DFT results

AlGa3N3P (space group Pm, #6), neutral Ga vacancy (V_Ga) (site 1 of 3), 32-atom supercell by r²SCAN => avg. 1NN radial relaxation around the defect (+ outward, − inward) 0.035 Å, displacement d_max of the most displaced host atom 0.490 Å
PdNb6Ta5 (space group Immm, #71), neutral Nb vacancy (V_Nb) (next to 1 Pd and 7 Ta), 24-atom supercell by r²SCAN => avg. 1NN radial relaxation around the defect (+ outward, − inward) -0.081 Å, displacement d_max of the most displaced host atom 0.166 Å
CaAsN (space group P2_1/m, #11), neutral As vacancy (V_As), 48-atom supercell by r²SCAN => avg. 1NN radial relaxation around the defect (+ outward, − inward) 0.201 Å, displacement d_max of the most displaced host atom 0.204 Å
LiCsI2 (space group P4/nmm, #129), neutral I vacancy (V_I) (6-fold site), 64-atom supercell by r²SCAN => avg. 1NN radial relaxation around the defect (+ outward, − inward) -0.237 Å, displacement d_max of the most displaced host atom 0.237 Å
Pb3Mg2S3Se2 (space group Cm, #8), neutral Pb vacancy (V_Pb) (site 1 of 3), 30-atom supercell by r²SCAN => avg. 1NN radial relaxation around the defect (+ outward, − inward) 0.082 Å, displacement d_max of the most displaced host atom 0.183 Å
Mn2W (space group Fd-3m, #227), neutral W-on-Mn antisite (W_Mn), 24-atom supercell by r²SCAN => avg. 1NN radial relaxation around the defect (+ outward, − inward) 0.071 Å, displacement d_max of the most displaced host atom 0.071 Å
ZrVMn4 (space group F-43m), neutral V vacancy, 24-atom cell by r²SCAN (remark: doubtful) => avg. 1NN radial relaxation around the defect (+ outward, − inward) 0.067 Å, displacement d_max of the most displaced host atom 0.185 Å
Al2Y6N (space group Fm-3m, #225), neutral N vacancy (V_N), 36-atom supercell by r²SCAN => avg. 1NN radial relaxation around the defect (+ outward, − inward) 0.022 Å, displacement d_max of the most displaced host atom 0.022 Å
InGa6P5As2 (space group R3m), neutral P vacancy (site 1 of 5), 42-atom cell by r²SCAN => avg. 1NN radial relaxation around the defect (+ outward, − inward) -0.127 Å, displacement d_max of the most displaced host atom 0.532 Å
Ba4BiI5 (space group Immm), neutral I vacancy (4-fold site), 30-atom cell by r²SCAN => avg. 1NN radial relaxation around the defect (+ outward, − inward) -0.016 Å, displacement d_max of the most displaced host atom 0.035 Å
Ni4Pt2FeMn (space group Pmm2, #25), neutral Pt-on-Ni antisite (Pt_Ni) (site 1 of 4), 32-atom supercell by r²SCAN => avg. 1NN radial relaxation around the defect (+ outward, − inward) 0.040 Å, displacement d_max of the most displaced host atom 0.063 Å
Al7P3As4 (space group R3m), neutral Al vacancy (site 5 of 7), 42-atom cell by r²SCAN => avg. 1NN radial relaxation around the defect (+ outward, − inward) -0.096 Å, displacement d_max of the most displaced host atom 0.185 Å
Ni2RhTa (space group Amm2, #38), neutral Rh vacancy (V_Rh), 32-atom supercell by r²SCAN => avg. 1NN radial relaxation around the defect (+ outward, − inward) -0.043 Å, displacement d_max of the most displaced host atom 0.116 Å
Zn7S4Se3 (space group Cm, #8), neutral Se vacancy (V_Se) (site 1 of 3), 28-atom supercell by HSE06 => avg. 1NN radial relaxation around the defect (+ outward, − inward) -0.172 Å, displacement d_max of the most displaced host atom 0.740 Å
YGaSe2 (space group R-3m), neutral Y vacancy, 28-atom cell by r²SCAN => avg. 1NN radial relaxation around the defect (+ outward, − inward) 0.216 Å, displacement d_max of the most displaced host atom 0.344 Å
SnMgRbCs (space group Amm2, #38), neutral Mg-on-Sn antisite (Mg_Sn) (site 1 of 2), 32-atom supercell by HSE06 => avg. 1NN radial relaxation around the defect (+ outward, − inward) 0.111 Å, displacement d_max of the most displaced host atom 0.241 Å
In4TlI5 (space group Immm, #71), neutral In vacancy (V_In) (site 1 of 2), 30-atom supercell by r²SCAN => avg. 1NN radial relaxation around the defect (+ outward, − inward) 0.066 Å, displacement d_max of the most displaced host atom 0.138 Å
CaZnGe (space group P31m), neutral Zn-on-Ge antisite (3-fold site), 27-atom cell by r²SCAN => avg. 1NN radial relaxation around the defect (+ outward, − inward) -0.032 Å, displacement d_max of the most displaced host atom 0.062 Å
cubic antiperovskite SnBa3N, neutral N vacancy (V_N), 40-atom supercell by r²SCAN => avg. 1NN radial relaxation around the defect (+ outward, − inward) 0.270 Å, displacement d_max of the most displaced host atom 0.270 Å
Ru3Pd2Ni3Ge8 (space group Pm), neutral Ge-on-Ni antisite (site 2 of 3), 32-atom cell by r²SCAN => avg. 1NN radial relaxation around the defect (+ outward, − inward) 0.154 Å, displacement d_max of the most displaced host atom 0.222 Å
NbMoSSe3 (space group Pmm2), neutral Se-on-S antisite, 24-atom cell by r2SCAN+D3(BJ) => avg. 1NN radial relaxation around the defect (+ outward, − inward) 0.054 Å, displacement d_max of the most displaced host atom 0.059 Å
IrAg2CuAl4 (space group P3m1), neutral Ir-on-Al antisite (next to 3 Ir), 32-atom cell by r²SCAN => avg. 1NN radial relaxation around the defect (+ outward, − inward) 0.008 Å, displacement d_max of the most displaced host atom 0.191 Å
Ni5O8 (space group C2/m, #12), neutral Ni vacancy (V_Ni) (site 1 of 3), 26-atom supercell by r²SCAN (remark: not the ground state) => avg. 1NN radial relaxation around the defect (+ outward, − inward) 0.106 Å, displacement d_max of the most displaced host atom 0.208 Å
In5GaSb6 (space group P1), neutral Sb vacancy (site 3 of 3), 36-atom cell by r²SCAN => avg. 1NN radial relaxation around the defect (+ outward, − inward) -0.504 Å, displacement d_max of the most displaced host atom 0.682 Å